Calculated properties

With HSE06 (partly with r2SCAN force constants) + T-matrix and Boltzmann transport, we obtain for Zn on Si's site in 4H-SiC [P63mc] (4H polytype, hexagonal (h) Si site, charge -1, 1 unpaired electron, no free-carrier scattering, 1e20 defects/cm³, averaged over directions) (remark: the same calculation in r2SCAN missed its lab check on dopants that give free carriers; the defect's scattering is probably a little low; leaves out scattering by the defect's spin or reorientation; rough, as its electronic state depends on the k-points) a lattice thermal conductivity (T = 300 K, boundary mean free path Λb = 20 nm) of 24.7 W/(m K), a lattice thermal conductivity (T = 300 K, boundary mean free path Λb = 100 nm) of 50.4 W/(m K) and a lattice thermal conductivity (T = 300 K, boundary mean free path Λb = 1000 nm) of 86.1 W/(m K). Calculations on the point defect C_O in corundum-type Ga2O3 (charge state -1, 1 unpaired electron, free-carrier scattering neglected, defect concentration 1×10²⁰ cm⁻³, directionally averaged) with HSE06 (partly with r2SCAN force constants) + T-matrix and Boltzmann transport (remark: the same calculation in r2SCAN missed its lab check on dopants that give free carriers; the defect's scattering is probably a little low; leaves out scattering by the defect's spin or reorientation; the change in the bonds probably reaches beyond the atoms calculated) yield a lattice thermal conductivity (T = 300 K, boundary mean free path Λb = 20 nm) of 5.44 W/(m K), a lattice thermal conductivity (T = 300 K, boundary mean free path Λb = 100 nm) of 8.19 W/(m K) and a lattice thermal conductivity (T = 300 K, boundary mean free path Λb = 1000 nm) of 11.8 W/(m K). Calculations on the point defect P_i in β-Si3N4 (charge state +2, 1 unpaired electron, free-carrier scattering neglected, defect concentration 1×10²⁰ cm⁻³, directionally averaged) with PBEsol (partly with r2SCAN force constants) + T-matrix and Boltzmann transport (remark: the same calculation in r2SCAN missed its lab check on dopants that give free carriers; the defect's scattering is probably a little low; leaves out scattering by the defect's spin or reorientation; this method makes the pure crystal's conductivity far too high) yield a κ_lat at 300 K with defect-induced IFC changes alone (defect mass set to zero) of 102 W/(m K). Calculations on the point defect B_O in ZnInGaO4 (zinc indium gallium oxide) [No. 160] (B_O in an ordered model, O site with 3 Ga / 1 Zn nearest neighbours, defect charge +3, B displaced from the lattice site, interstitial-plus-vacancy-like, phonon–free-carrier scattering omitted, averaged over crystal directions) with r2SCAN + T-matrix and Boltzmann transport (remark: this method missed its lab check on dopants that give free carriers; the defect's scattering is probably a little low; the real, disordered material conducts heat much less well; its structure depends on the supercell's size) yield a kL (300 K, defect conc. 1e17 cm⁻³) of 24.0 W/(m K), a κ_lat(300 K) at a defect concentration of 1×10¹⁸ cm⁻³ of 23.7 W/(m K), a phonon thermal conductivity at 300 K and a defect density of 1 × 10¹⁹ cm⁻³ of 21.5 W/(m K), a κph (T = 300 K, N_def = 1 × 10²⁰ cm⁻³) of 13.9 W/(m K) and a 300 K lattice thermal conductivity at a defect density of 1E21 cm-3 of 6.28 W/(m K). Calculations on interstitial F in monoclinic HfO2 [P21/c] (charge -1, no free-carrier scattering, averaged over directions) with PBEsol (partly with r2SCAN force constants) + T-matrix and Boltzmann transport (remark: the same calculation in r2SCAN missed its lab check on dopants that give free carriers; the defect's scattering is probably a little low; the host's anharmonic force constants fit less well than usual) yield a kL (300 K, defect conc. 1e17 cm⁻³) of 13.1 W/(m K), a κ_lat(300 K) at a defect concentration of 1×10¹⁸ cm⁻³ of 13.1 W/(m K), a phonon thermal conductivity at 300 K and a defect density of 1 × 10¹⁹ cm⁻³ of 12.8 W/(m K), a κph (T = 300 K, N_def = 1 × 10²⁰ cm⁻³) of 10.6 W/(m K) and a 300 K lattice thermal conductivity at a defect density of 1E21 cm-3 of 5.68 W/(m K). With HSE06 (partly with r2SCAN force constants) + T-matrix and Boltzmann transport, we obtain for the point defect Au_Zn in ZnO (zinc oxide) (orientationally averaged, 1×10²⁰ cm⁻³ defects in the +1 charge state, Au displaced from the lattice site on relaxation, without phonon–carrier scattering) (remark: the same calculation in r2SCAN missed its lab check on dopants that give free carriers; the defect's scattering is probably a little low) a lattice thermal conductivity (T = 300 K, boundary mean free path Λb = 20 nm) of 8.57 W/(m K), a lattice thermal conductivity (T = 300 K, boundary mean free path Λb = 100 nm) of 14.0 W/(m K) and a lattice thermal conductivity (T = 300 K, boundary mean free path Λb = 1000 nm) of 20.0 W/(m K).